DFT results

[DFT-PBEsol] rhombohedral ordered In0.5Ga0.5Te (11-20) (space group R-3m, rhombohedral), 6.3 Å film: density of states within about 0.2 eV of the Fermi level = 0.304 states/eV per atom
[DFT-PBEsol] Co2Ag (space group I4/mmm), (110) surface, 9.4 Å film: density of states within about 0.2 eV of the Fermi level = 0.881 states/eV per atom, spin polarisation near the Fermi level = -65.84 %, largest spin moment on one atom = 1.782 μB
[DFT-PBE] Ag, (0001) film, about 7 Å thick (remark: doubtful): density of states within about 0.2 eV of the Fermi level = 0.307 states/eV per atom
[DFT-PBE] tetragonal NiAg2Al3 (110) (space group P4/mmm, tetragonal), 4.2 Å film (remark: doubtful): density of states within about 0.2 eV of the Fermi level = 0.314 states/eV per atom
[DFT-PBE] orthorhombic AuCuSn2 (space group Pnnm, orthorhombic): density of states within about 0.2 eV of the Fermi level = 0.337 states/eV per atom
[DFT-r2SCAN] orthorhombic TaWMoSi6 (space group Fmm2, orthorhombic): density of states within about 0.2 eV of the Fermi level = 0.257 states/eV per atom
[DFT (LDA)] 3R-NbS2 (space group R3m, rhombohedral), two-dimensional structure, 2 layers: density of states within about 0.2 eV of the Fermi level = 0.823 states/eV per atom
[LDA+SOC] MoReS4 (space group Pm), sheet, 2 layers: density of states within about 0.2 eV of the Fermi level = 0.482 states/eV per atom